DFT results

Q: What does r2SCAN+rVV10 give for the reaction pyrrole → NC4H4* + H* (by N-H scission) on amorphous Al2O3 with 7.2 OH per nm² (1.11 nm² cell) (remark: one patch of a glass that a learned potential made; the slab has a lower form)?
A: The H-O distance at the transition state (a bond that the reaction forms) is 1.04 Å, the N-Al distance at the transition state (a bond that the reaction forms) is 2.50 Å, the N-H distance at the transition state (a bond that the reaction breaks) is 1.58 Å and the lower bound on the transition state's imaginary frequency is 65 cm-1.

Task: estimate the r2SCAN+rVV10 result for the reaction PH2(tBu) → C4H10P* + H* (by P-H scission, with the H going to the surface's O, opening one of the surface's Si-O bonds; PH2(tBu) = (tert-butyl)phosphine) on methyl-terminated amorphous SiO2 with residual OH (2.8 Si-CH3 and 1.4 OH per nm²), a model of SiOCH (1.45 nm² cell) (remark: one patch of a glass that a learned potential made; the slab may have a lower form).
Answer: H-O distance at the transition state (a bond that the reaction forms) 1.08 Å, P-Si distance at the transition state (a bond that the reaction forms) 2.51 Å, P-H distance at the transition state (a bond that the reaction breaks) 1.86 Å, O-Si distance at the transition state (a bond that the reaction breaks) 1.83 Å and lower bound on the transition state's imaginary frequency 104 cm-1